1. NbSi<sub>2</sub> (P6<sub>2</sub>22), free-standing 2.2 nm thick (0001) film, 10-layer slab: r2SCAN meta-GGA relaxed interlayer distance between layers 1 and 2 from the top 2.193 Å, relaxed interlayer distance between layers 2 and 3 from the top 2.202 Å, relaxed interlayer distance between layers 3 and 4 from the top 2.196 Å